* Ga dangling bond (two As and one O neighbours) near the interface of Al2O3 on Ga-terminated GaAs(001), 0.8 Å into the GaAs from interface 1, the upper cation-terminated (001) face of GaAs against Al2O3, total charge +1, reaction: Ga-H + H in a bond of the channel → bare Ga + H2: HSE06 hybrid DFT (remark: one path at one site in one model; the bonds that change differ from those named; not checked against measurements) relative TS energy (reference: neutral dangling bond alone + H2 gas + hole at Ev of GaAs) 0.34 eV, final-state energy relative to the isolated neutral dangling bond, gas-phase H2 and a hole at the GaAs VBM -0.78 eV
* As dangling bond (backed by three Ga) near the interface of HfO2 on GaAs(110), 1.2 Å into the GaAs from interface 2, the lower (110) face of GaAs against HfO2, total charge +1, reaction: among the atoms of As-H + H on an anion, a step that breaks As-H and O-H and forms As-H and As-H: r2SCAN meta-GGA (remark: one path at one site in one model; a more direct path may be much lower; not checked against measurements) relative TS energy (reference: neutral dangling bond alone + H2 gas + hole at Ev of GaAs) 1.12 eV